First-principles data

Crystal & System & Method & Remark & Electron affinity [eV] \\
\hline
SbRhS4 & sheet & DFT-LDA & - & 5.7 \\
bismuth telluroiodide (BiTeI) & 2D form, biaxial strain ε∥ = -0.75% & PBEsol+D3 & doubtful & 3.9 \\
Sb2SeTe2 & 2D form, uniaxial Δa/a0 = +1%, with a the shortest lattice vector & PBE+D3(BJ)+SOC & doubtful & 4.9 \\
Hf2ZrS6 & 2D form & DFT (PBE) & - & 5.2 \\
CdSn3O4 & 2D form, uniaxial strain of +1% in the sheet plane, transverse to the shortest primitive vector & DFT-LDA & doubtful & 2.6 \\
Hf2Se3S & 2D form, uniaxial Δa/a0 = -0.8%, with a the shortest lattice vector & DFT (PBEsol) & - & 5.1 \\
SbInSe2Te & 2D form, biaxial strain ε∥ = +2% & PBE+D3 & - & 5.1 \\
Mg2Cd2I5Cl3 & 2D form, biaxial strain ε∥ = +4% & HSE06 hybrid DFT & - & 3.6 \\
MgCl2 & sheet & rSCAN & - & 1.7 \\
HfSeTe & sheet & r2SCAN meta-GGA & - & 4.7 \\
Sb4Ga2Se6Te3 & 2D form & DFT (PBEsol) & doubtful & 4.5 \\
WMoSe3Te & 2D form, uniaxial Δa/a0 = -1.5%, with a the shortest lattice vector & DFT (PBE) & doubtful & 3.9 \\
GaS & sheet, +0.8% uniaxial strain along a shortest lattice vector & PW91 & - & 4.2 \\
HfZrSnS6 & 2D form, biaxial strain ε∥ = -1.2% & HSE06 hybrid DFT & - & 5.6 \\
BiSbSeTe2 & 2D form, uniaxial strain of +3% in the sheet plane, transverse to the shortest primitive vector & PBE0@PBE & - & 4.3 \\
GST124 (GeSb2Te4) & 2D form, uniaxial strain of +0.5% in the sheet plane, transverse to the shortest primitive vector & rSCAN & doubtful & 4.3 \\
gallium selenide (GaSe) & 2D form & DFT (PBE) & - & 4.0 \\
HfTiS4 & sheet, +3% biaxial strain in its plane & vdW-DF-cx & - & 5.6 \\
BiInTe3 & 2D form & rSCAN & doubtful & 4.0 \\
boron nitride (BN) & 2D form & HSEsol & - & 0.9 \\
Sc2BiSbSe4Te2 & sheet & DFT (PBE) & doubtful & 3.2 \\
HfPtS2Se2 & 2D form, biaxial strain ε∥ = +1.6% & r2SCAN meta-GGA & doubtful & 5.2 \\
AsSbSeTe2 & sheet & DFT (PBE) & - & 4.3 \\
thallium gallium diselenide (TlGaSe2) & 2D form & PBEsol+D3(BJ) & doubtful & 4.5 \\